First-principles data

[a mean-field microkinetic model on optB88-vdW//rev-vdW-DF2 (worse than guessing on published processes)] thermal ALD of Ir on Ir(111) from IrCp(CO)2, then H2O2, doses: 10 Pa for 2 s then 100 Pa for 10 s, with 5 s purges (remark: this model missed its lab check; the precursor already loosens a ligand as it lands; the model has no sink for the precursor's carbon, so any that stays limits growth; no growth of Ir, with solid IrO2 favoured; that may be false, as this functional puts deposition too far uphill): net Ir loading per cycle at T = 200 °C = 0.00 atoms/nm²